Calculated properties

Within Boltzmann equation in r²SCAN, MgAl2GeN4 (space group I-42m) (temperature: 500) is found to have a directionally averaged lattice thermal conductivity κ_L at 500 K from the r2SCAN phonon BTE of 48.76 W/m-K, a 500 K lattice thermal conductivity (LTC) in the lowest-κ direction from r2SCAN Boltzmann transport calculations of 47.50 W/m-K, a κ_L,max/κ_L,min at 500 K (r2SCAN, BTE) of 1.04, an average phonon linewidth-to-frequency ratio at 500 K from the Boltzmann transport equation with r2SCAN of 0.50 % and an off-diagonal share of the lattice thermal conductivity at 500 K from r2SCAN Boltzmann transport of 0.56 %.